Simulation summary

silicane (HSi)
functional: r2SCAN meta-GGA
formation enthalpy: 0.0 eV/atom

calcium chloride iodide (CaICl) (space group P3m1)
functional: G0W0 with spin-orbit coupling
calculated bandgap energy: 6.1 eV

AsCa3Cl3 (space group Pm-3m)
functional: r2SCAN meta-GGA
ρ: 2.64 g/cm³
formation energy with respect to competing phases: -27 meV per atom
atomization energy per atom: 4.17 eV/atom

zinc indium selenide (ZnIn2Se4) (space group I-4)
functional: r2SCAN meta-GGA
ρ: 5.27 g/cm³
formation energy with respect to competing phases: -20 meV per atom
atomization energy per atom: 3.10 eV/atom
experimental value: density = 5.44 g/cm³ (defect chalcopyrite)